Simulation summary

1. the reaction HCOOH* → HCOO* + H* on Rh(111) precovered with 6.0 Cl per nm², 1.01 nm² cell: rev-vdW-DF2 (remark: not checked against measurements) ΔrE for separately adsorbed species -0.19 eV
2. clean Ru(0001), reaction Ru(PhEt)(Et-chd) → Ru(PhEt)* + Et-chd* (Ru(PhEt)(Et-chd) = (1-ethyl-1,4-cyclohexadiene)(ethylbenzene)ruthenium) at a full inhibitor layer of ethanol (bound by EtOH → C2H5O* + ½ H2; 5.7 per nm²), less one molecule per cell,, surface cell area 1.57 nm²: r²SCAN+rVV10 (remark: not checked against measurements; the inhibitors move aside, over an unknown barrier) energy of the adsorbed products relative to the separated reactants 0.61 eV
3. C2H4* dissociation to 2 CH2* on the Si termination of CoSi2(111): optB88-vdW//rev-vdW-DF2 (remark: not checked against measurements) ΔrE for separately adsorbed species -0.08 eV
4. CH3CH2C* ⟶ CH3CHC* + H* at the Si-terminated (011) facet of PtSi (lattice constants b < a < c): optB88-vdW//rev-vdW-DF2 (remark: not checked against measurements; the surface itself rearranges) ΔrE for separately adsorbed species -0.24 eV
5. H-covered 4H-SiC(0001) surface with steps one bilayer high, reaction H* + H* → H2(g) (recombinative desorption) at two neighbouring atoms of a step's edge (C-H and C-H), 2.62 nm² supercell: RPBE//r²SCAN+rVV10 (remark: not checked against measurements; its electronic state is in doubt) reaction energy ΔE before by-product desorption, products adsorbed 3.96 eV, E_des of the gaseous product -0.03 eV
6. reaction Al(CH3CH(CH2)CH3)(acac)* → Al(CH3CH(CH2)CH3)* + acac* on Al-terminated θ-CuAl2(001), acac: acetylacetonate: r²SCAN+rVV10//rev-vdW-DF2 (remark: this method puts whole depositions too far uphill; the surface itself rearranges) ΔrE for separately adsorbed species 0.53 eV
7. OSiO(ads) → SiO(ads) + O(ads) on Al-terminated Al3Ta(110): optB88-vdW//rev-vdW-DF2 (remark: not checked against measurements) ΔrE for separately adsorbed species 0.57 eV
8. SiFN(CH3)2(ads) → N(CH3)2(ads) + SiF(ads) on IrSi(011) with Si termination, axes b < a < c: r²SCAN+rVV10//rev-vdW-DF2 (remark: not checked against measurements) ΔrE for separately adsorbed species 0.83 eV
9. monoclinic ZrO2(-111), hydroxylated (4.5 bridging OH per nm²), reaction Ru(dmbd)(CO)3 → Ru(dmbd)(CO)2* + CO (Ru(dmbd)(CO)3 = tricarbonyl(2,3-dimethylbutadiene)ruthenium), surface cell area 1.33 nm²: optB88-vdW//r²SCAN+rVV10 (remark: not checked against measurements) energy of the adsorbed products relative to the separated reactants 0.21 eV, net reaction energy with reactants and products at infinite separation 0.36 eV, product desorption energy 0.15 eV
10. amorphous SiO2 with 4.1 OH per nm², reaction O-H* + Hf(NEtMe)4 → O-Hf(NEtMe)3* + HNEtMe (Hf(NEtMe)4 = tetrakis(ethylmethylamido)hafnium) at a full inhibitor layer of (dimethylamino)trimethylsilane (bound by SiMe3(NMe2) + H* → SiC3H9* + C2H7N; 2.8 per nm²), less one molecule per cell,, 1.45 nm² cell: ωB97M-V//r²SCAN+rVV10 (remark: not checked against measurements; one patch of a glass that a learned potential made; the slab has a lower form) energy of the adsorbed products relative to the separated reactants -2.04 eV, net reaction energy with reactants and products at infinite separation -1.11 eV
11. bare Mo(110), reaction [C2H5S]* + MoO2Cl2 → Cl* + [C2H5S]MoO2Cl* at a full inhibitor layer of ethanethiol (bound by EtSH → C2H5S* + ½ H2; 5.9 per nm²), 1.54 nm² cell: optB88-vdW//r²SCAN+rVV10 (remark: not checked against measurements) energy of the adsorbed products relative to the separated reactants -1.23 eV, net reaction energy with reactants and products at infinite separation 1.10 eV
12. RhF6* + AlI3* → RhF5* + AlFI3* on RhAl(110) (Al/Rh termination): RPBE//rev-vdW-DF2 (remark: this method puts whole depositions too far uphill; an adsorbate has partly split) ΔrE for separately adsorbed species -4.32 eV
13. amorphous Al2O3 with 7.2 OH per nm², reaction O-H* + Ru(cymene)(chd) → O-Ru(cymene)(chd·H)* (Ru(cymene)(chd) = (1,3-cyclohexadiene)(p-cymene)ruthenium), 1.11 nm² cell: optB88-vdW//r²SCAN+rVV10 (remark: not checked against measurements; one patch of a glass that a learned potential made; the slab has a lower form) energy of the adsorbed products relative to the separated reactants -0.87 eV
14. reaction AlH2(Me-amd)* → AlH2* + Me-amd* on Al-terminated RuAl(100), Me-amd: N,N'-dimethylacetamidinate: rev-vdW-DF2 (remark: this method puts whole depositions too far uphill) ΔrE for separately adsorbed species -0.01 eV
15. amorphous HfO2 surface with an OH density of 6.7 nm⁻², reaction HexSH → C6H13S* + H* (by S-H scission; HexSH = hexanethiol), surface cell area 1.19 nm²: optB88-vdW//r²SCAN+rVV10 (remark: not checked against measurements; one patch of a glass that a learned potential made; other bonds change too) energy of the adsorbed products relative to the separated reactants -0.96 eV
16. clean W(110), reaction [C4H3N]H* + Hf(NMe2)4 → [C4H3N]Hf(NMe2)3* + HNMe2 (Hf(NMe2)4 = tetrakis(dimethylamido)hafnium) at a full inhibitor layer of pyrrole (bound by pyrrole → C4H4N* + ½ H2; 4.7 per nm²), surface cell area 1.48 nm²: r²SCAN+rVV10 (remark: not checked against measurements) energy of the adsorbed products relative to the separated reactants -0.60 eV, net reaction energy with reactants and products at infinite separation 0.00 eV
17. otherwise clean Si0.25Ge0.75(001)-2×1, reaction H* + H* → H2(g) (recombinative desorption) at neighbouring atoms of two dimers in one row (Si-H and Si-H), 2.51 nm² supercell: RPBE//r²SCAN+rVV10 (remark: not checked against measurements; one random arrangement of the alloy) ΔE_rxn (separated products) 1.36 eV, reaction energy ΔE before by-product desorption, products adsorbed 1.39 eV, E_des of the gaseous product -0.02 eV
18. CH3NH2* → CH3NH* + H* step on the Si-terminated RhSi(011) slab (MnP prototype, axes b < a < c): rev-vdW-DF2 (remark: not checked against measurements) ΔrE for separately adsorbed species 0.09 eV
19. (0001) surface of β-Si3N4 terminated by NH2 (6.0 nm⁻²) and NH (6.0 nm⁻²), etch step (*N)2(*NH)SiF + HCl(g) + NH3(g) → (*N)2SiClF···*NH2 + NH3(g) (HCl adding across the Si-N back bond (to *NH), with NH3 as the proton's relay), cell area 1.50 nm²: rev-vdW-DF2//r²SCAN+rVV10 (remark: not checked against measurements) reaction energy ΔEr (free reactants → free products) 0.72 eV, energy of the adsorbed products relative to the separated reactants 0.32 eV, desorption energy of the gas-phase product 0.40 eV
20. amorphous Ta2O5 surface with an OH density of 4.7 nm⁻², reaction [C4H9O3P]H* + Ru(EtCp)2 → [C4H9O3P]Ru(EtCp)* + EtCpH (Ru(EtCp)2 = bis(ethylcyclopentadienyl)ruthenium) at a full inhibitor layer of butylphosphonic acid (bound by BuPO3H2 + OH* → PC4H10O3* + H2O; 4.7 per nm²), less one molecule per cell,, surface cell area 1.27 nm²: rev-vdW-DF2//r²SCAN+rVV10 (remark: not checked against measurements; one patch of a glass that a learned potential made; the reference layer relaxed to a lower form; the separated products may be too high; the slab has a lower form) net reaction energy with reactants and products at infinite separation 1.89 eV
21. CaMgSi2O6 in non-crystalline form, reaction Si-O + H2O → Si-OH + H-O of one molecule with one Si-O bond, for one 1.61 Å Si–O bond chosen for a low-energy transition state, attacked Si bonded to 4 O, leaving O bonded to 1 Si and 3 Ca at 94°, 105° and 136° to that bond: r²SCAN+rVV10 (remark: this method missed its lab check on reaction energies; a learned potential made the glass; other bonds change too; the search is unsure in glasses with a metal; the attacked bond doesn't fully break) E(product) − E(empty glass) − E(free molecule) -0.14 eV
22. reaction AlH(N(CH3)2)2* → Al(N(CH3)2)2* + H* on Al/Ni-terminated NiAl(110): r²SCAN+rVV10//rev-vdW-DF2 (remark: this method puts whole depositions too far uphill) ΔrE for separately adsorbed species 0.00 eV
23. bare TiN(100), reaction [C4H9S]* + W(CO)6 → [C4H9S]W(CO)5* + CO at a full inhibitor layer of butanethiol (bound by BuSH → C4H9S* + ½ H2; 5.6 per nm²), less one molecule per cell,, 1.78 nm² cell: r²SCAN+rVV10 (remark: not checked against measurements; other bonds change too; the reference layer relaxed to a lower form) energy of the adsorbed products relative to the separated reactants 1.69 eV
24. dissociation of Ta(NH2)Cl* into Ta(NH)Cl* and H* on N-terminated ε-TaN(10-11): optB88-vdW//rev-vdW-DF2 (remark: this method puts whole depositions too far uphill) ΔrE for separately adsorbed species -1.05 eV